Simulation summary

At the GGA-PBE level, the (100) surface plane of tetragonal Sr2CuO2Br2 (No. 139) (4.0 Å film) shows a work function φ of 5.35 eV.
According to GGA-PBEsol, the (100) surface plane of tetragonal Sr2RuNbO6 (No. 87) (5.6 Å film) (remark: doubtful) has a work function φ of 3.63 eV.
At the r²SCAN level, the (101) surface plane of tetragonal NiIn2 (No. 140) (10.5 Å film) shows a work function φ of 4.28 eV.
According to LDA, the (110) surface plane of full-Heusler MnCo2Si (3.9 Å film) has a work function φ of 4.99 eV.
According to GGA-PBE, the (100) surface plane of orthorhombic PdNiGe (No. 31) (7.8 Å film) has a work function φ of 4.74 eV.
At the GGA-PBE level, the (11-20) surface of TiMoN2 (P-6m2) (5.8 Å film) shows a work function φ of 3.98 eV.
At the GGA-PBE level, the (010) surface plane of monoclinic TiMoAl6 (No. 12) (9.5 Å film) shows a work function φ of 4.35 eV.
At the r²SCAN level, the (101) surface plane of ThCr2Si2-type BaRh2As2 (11.5 Å film) shows a work function φ of 4.06 eV.